DFT results

Pt₃Se₄Te₂, atomically thin sheet by DFT (r2SCAN) (remark: doubtful) => ionization energy 5.18 eV
Cd2SeTe (space group I-42d), (110) surface, 4.4 Å film by DFT (PBEsol) => ionization energy 5.55 eV
(001)-oriented BaHfSe₃ surface (space group Cmcm), 7.8 Å thick film by DFT (r2SCAN) => ionization energy 4.62 eV
La2LuScO6 (space group P-6m2), (11-20) surface, 3.8 Å film by DFT (PBEsol) => ionization energy 5.03 eV
SrMg2As2 (space group P-3m1), (11-20) surface, 8.8 Å film by DFT (r2SCAN) => ionization energy 4.42 eV
CsRbPdSe2 (space group Imm2), (010) surface, 7.6 Å film by HSE12 => ionization energy 4.50 eV
(11-20)-oriented ScAlN₂ surface (space group P3m1), 8.3 Å thick film by mBEEF => ionization energy 4.73 eV
InAl2P2Sb (space group I-4m2), (100) surface, 8.2 Å film by sX-LDA => ionization energy 5.33 eV
In₅Ga₃Te₂Se₆ (space group Cm), atomically thin sheet, layer count 2 by HSE06+D3 (remark: doubtful) => ionization energy 5.90 eV
(010)-oriented MgCdSeTe surface (space group Cc), 13.2 Å thick film by TM => ionization energy 5.80 eV
ReSeTe (space group P-1), atomically thin sheet, layer count 2 by MS-B86bl => ionization energy 4.72 eV
Ag2CdGeS4 (space group I-42m), (100) surface, 8.4 Å film by DFT (r2SCAN) => ionization energy 6.08 eV